monoclinic ZrO2 in P21/c, C on O's site next to Sr on Zr's site, in its lowest form at each charge / r2SCAN (remark: the supercell may bias an open shell's anisotropy; not checked against measurements) / slope of the formation energy with tensile biaxial strain in the (001) plane (charge -1, Fermi level at the valence band top): -381 meV/% / slope of the formation energy with tensile strain under uniaxial stress along [100] (charge -1, Fermi level at the valence band top): -185 meV/%
low quartz (silicon(IV) oxide), Mg$_{Si}$-H$_{i}$ complex, most stable geometry for each charge state / DD-r2SCAN (remark: the supercell may bias an open shell's anisotropy; not checked against measurements) / slope of the formation energy with tensile biaxial strain in the (001) plane (charge 0): -125 meV/% / slope of the formation energy with tensile strain under uniaxial stress along [100] (charge 0, minimum over orientations): -86 meV/% / slope of the formation energy with tensile strain under uniaxial stress along [100] (charge 0, maximum over orientations): -3 meV/%
monoclinic hafnium(IV) oxide, Al$_{Hf}$-W$_{Hf}$ complex, most stable geometry for each charge state / HSE06 (remark: the supercell may bias an open shell's anisotropy; not checked against measurements) / slope of the formation energy with tensile biaxial strain in the (001) plane (charge 0): 289 meV/% / slope of the formation energy with tensile strain under uniaxial stress along [100] (charge 0): 57 meV/%